DFT results

Formula & Symmetry & Case & Theory & Remark & Ballistic-limit G/W (chemical potential shift Δμ = -0.2 eV) [G₀/nm] & Ballistic-limit G/W (chemical potential shift Δμ = -0.1 eV) [G₀/nm] & Ballistic-limit G/W (chemical potential shift Δμ = +0.1 eV) [G₀/nm] & Ballistic-limit G/W (chemical potential shift Δμ = +0.2 eV) [G₀/nm] \\
\hline
hexagonal VSi2 & P6222 & freestanding 0.63 nm (0001) film, 3 atomic layers, 300 K, current along [11-20] & r²SCAN & not checked against measurements; magnetic here, unlike the bulk, perhaps spuriously & 1.22 & 1.46 & 2.28 & 3.27 \\